Simulation summary

When F₃IrN₃ (P2₁2₁2₁) is calculated with r²SCAN+rVV10, the magnetic moment is 0.00 μ_B/atom.